## WMoSeTe3 (space group P3m1, trigonal), neutral W(Te) center (site 2 of 3), 24-atom supercell, referenced to the pure elements
GGA-PBEsol results
remark: doubtful: it includes the strain energy of another functional's geometry
defect formation energy: 4.54 eV

## CdHgS2 (space group P3m1)
GGA-PBEsol results
volume: 25.1 Å³ per atom